According to r2SCAN, monoclinic Ba2Cd(HPO4)2(H2PO4)2 [P21/c] has an electron effective mass mn* (density of states) of 0.58 m_0, an effective density of states for electrons at T = 300 K of 1.1e+19 cm⁻³, a ΔE to next CB of 0.53 eV, a valence-band hole effective mass of 7.3 m_0, a hole density-of-states effective mass of 7.8 m_0 and a Nv at 300 K of 5.5e+20 cm⁻³.